Simulation summary

According to DFT (r2SCAN), SrLa2TiO6 (C2/m) has an electron band mass of 1.53 m₀.
According to MACE-MPA-0+D3(BJ) (machine-learned potential), ordered GeBiTe1.5Se1.5 (Cm) has a B0 of 26 GPa.
At the rigid-ion Morse (force field) level, SrAl2Ge2O8 (P-3) shows an elastic tensor component C44 of 30.63 GPa, a polycrystalline Poisson's ratio ν (Hill average) of 0.299, a polycrystalline longitudinal elastic wave velocity vl of 5.918 km/s, a vt (polycrystal) of 3.171 km/s and a θD from elastic constants of 433.5 K.
According to SCAN+rVV10, Mg2PdO4 (Cmmm) has a ΔHf of -2.1 eV atom⁻¹.
According to MACE-MPA-0+D3(BJ) (machine-learned potential), HfSnPt2Se8 (P2/m) (uniaxial strain ∥ [100]: -2.4%) has an atomic volume of 23 Å³ per atom.
At the PBEsol+D3(BJ) level, ordered InP0.8Sb0.2 (I-4m2) shows an atomic volume of 27 Å³ per atom.
According to optB86b-vdW, PdTeSe (P21/m) has a density of electronic states g(E) within roughly 0.2 eV on either side of the Fermi level of 0.453 states/eV per atom and a relative energy vs. the P3m1 polymorph of 12.08 meV/atom.
According to PET-MAD-S 1.6 (machine-learned potential), ordered Sc0.25Ga0.5Al0.25N (Cmmm) has a B0 of 244 GPa.